r²SCAN+U run on Ba₂YNi₃O₇ (space group Pmmm, #47) finished: E_form = -2.21 eV atom⁻¹
r²SCAN+U+rVV10 shifted to the HSE06 gap run on (NH₄)₂CrF₅·6H₂O (space group P3̄c1, #165) finished: static refractive index n(0) = 1.45, electronic contribution to the dielectric constant = 2.11, refractive index n (λ = 589 nm) = 1.46, birefringence Δn at long wavelengths = 0.021, 589 nm birefringence = 0.021, Abbe coefficient = 79